Calculated properties

Si: the Si(001) surface with 2 F added, structure b76416 / r2SCAN / energy from the start: -0.53 eV